With r2SCAN, we obtain for MgPtNiAl in F-43m a unit-cell parameter a of 6.036 angstrom, a ρ of 9.215 g/cc, an average nearest-neighbor distance of 2.614 angstrom and a minimum distance between any two atoms of 2.614 angstrom. With r2SCAN, we obtain for the In_Ag defect (next to 10 Ag and 2 Pd) in Pd2Ag7 in P-31m (1 in every 21 substituted) a unit-cell parameter a of 5.011 angstrom, a lattice parameter c of 6.945 angstrom, a ⟨d⟩ from the doped site to its 12 NNs of 2.894 angstrom and a relative change in mean atomic volume of 0.940 %. With r2SCAN, we obtain for the Au_Ta defect in TaSi2 (tantalum disilicide) in P3_112 (1 in every 9 substituted) a unit-cell parameter a of 4.759 angstrom, a lattice parameter c of 6.643 angstrom, a ⟨d⟩ from the doped site to its 10 NNs of 2.772 angstrom and a relative change in mean atomic volume of 0.686 %. Calculations on Ag4Cu in P4/nmm with PBEsol yield a unit-cell parameter a of 2.859 angstrom, a lattice parameter c of 19.13 angstrom, a ρ of 10.51 g/cc, an average nearest-neighbor distance of 2.739 angstrom and a minimum distance between any two atoms of 2.659 angstrom.